CsRbCdSiSe4 (space group I222, No. 23) by r2SCAN+rVV10 → bulk modulus 25 GPa
CsBaP (space group P4/nmm) by r2SCAN+rVV10 → bulk modulus 17 GPa
hafnium oxide (HfO2) (space group Pmn2_1, No. 31) by r²SCAN → bulk modulus 249 GPa; vs lab value: HfO2 (PbCl2 type, Pnma): bulk modulus = 340 GPa
α-strontium metatantalate by r²SCAN → bulk modulus 137 GPa
YbBe8As2P4 (space group Immm) by r²SCAN → bulk modulus 86 GPa
BaGeSi (space group Pnma, No. 62) by r²SCAN → bulk modulus 33 GPa
KSb (potassium antimonide) (space group Pnma, No. 62) by r²SCAN → bulk modulus 16 GPa
Y5Ge3 (yttrium germanide) (space group P6_3/mcm, No. 193) by r²SCAN → bulk modulus 74 GPa
Ti-V-Pt compound TiV2Pt (space group P4_2/mmc, No. 131) by r²SCAN → bulk modulus 193 GPa
Fe3PdN (iron palladium nitride) (space group Pm-3m, No. 221) by r²SCAN → bulk modulus 206 GPa
RbInP (rubidium indium phosphide) (space group C2/m, No. 12) by r2SCAN+rVV10 → bulk modulus 32 GPa
Ti5Cd4C3 (titanium cadmium carbide) (space group R-3m, No. 166) by r²SCAN → bulk modulus 119 GPa
ThBeB3 (thorium beryllium boride) (space group P4/mbm, No. 127) by r²SCAN → bulk modulus 157 GPa
CsKAs (cesium potassium arsenide) (space group P4/mbm, No. 127) by r2SCAN+rVV10 → bulk modulus 10 GPa
In3AsSe (space group R3m, No. 160) by r²SCAN → bulk modulus 50 GPa
Ag3Au3Ge10P12 (space group R3m) by r2SCAN+rVV10 → bulk modulus 82 GPa
Sr3MoO6 (strontium molybdenum oxide) (space group P1, No. 1) by r²SCAN → bulk modulus 101 GPa
NbVO4 (niobium vanadium oxide) (space group I4_1md, No. 109) by r2SCAN+U+rVV10 → bulk modulus 227 GPa
LiBa2GaP2Se (space group I-4m2, No. 119) by r²SCAN → bulk modulus 51 GPa
TiSnO4 (titanium tin oxide) (space group Pc, No. 7) by r²SCAN → bulk modulus 204 GPa
LiCaMg4Pd (space group Cmcm) by PBEsol → bulk modulus 38 GPa
Ag3Be8Ga2AlO14 (space group P-3m1, No. 164) by r²SCAN → bulk modulus 195 GPa
KMnVO4 (potassium manganese vanadium oxide) (space group R-3, No. 148) by r2SCAN+U → bulk modulus 59 GPa
TaNb5InSn (space group Pmm2) by r²SCAN → bulk modulus 168 GPa
WRe3C2 (tungsten rhenium carbide) (space group P6_3/mmc, No. 194) by PBEsol → bulk modulus 410 GPa
MoIr2 (space group Pmmn) by r²SCAN → bulk modulus 344 GPa
K3VO4 (space group Pnma) by r2SCAN+U → bulk modulus 38 GPa
SrCoTi2O6 (strontium cobalt titanium oxide) (space group Pmn2_1, No. 31) by r2SCAN+U → bulk modulus 163 GPa
MgScZr2N4 (magnesium scandium zirconium nitride) (space group P4/mmm, No. 123) by r²SCAN → bulk modulus 232 GPa
CdZr4N6 (cadmium zirconium nitride) (space group C2/m, No. 12) by PBEsol → bulk modulus 176 GPa
HgNiAsO4 (space group P-1) by r2SCAN+U → bulk modulus 49 GPa
YHf3S6 (yttrium hafnium sulfide) (space group C2/m, No. 12) by r2SCAN+rVV10 → bulk modulus 75 GPa